[r2SCAN] La₂GeSi₂ (Cmcm, orthorhombic) (remark: metallic, and in good metals electrons carry most of the heat): Pugh's ductility index (B/G) = 1.86, longitudinal wave speed c_L = 4.72 km s⁻¹, shear sound velocity = 2.64 km s⁻¹, average speed of sound = 2.94 km s⁻¹, θ_Debye = 304 K, κ_L,min = 0.67 W/(m K)
[r2SCAN] W₂N₃ (Cm, monoclinic): elastic stiffness constant C11 = 594 GPa, elastic stiffness constant C12 = 167 GPa, elastic stiffness constant C13 = 144 GPa, elastic stiffness constant C22 = 605 GPa, elastic stiffness constant C23 = 123 GPa, elastic stiffness constant C33 = 523 GPa
[r2SCAN] Ti3WNi2 (P4/mmm): 3d orbital population per Ti atom (occupied states) = 2.9, band center ε_3d − E_F of occupied Ti states = -2.06 eV, 5d orbital population per W atom (occupied states) = 5.2, band center ε_5d − E_F of occupied W states = -2.02 eV, 3d orbital population per Ni atom (occupied states) = 8.8, band center ε_3d − E_F of occupied Ni states = -2.48 eV
[r2SCAN] Y₈NSe₄S₃ (R3̄m, rhombohedral): electronic density of states at the Fermi level N(E_F) = 0.37 per eV per atom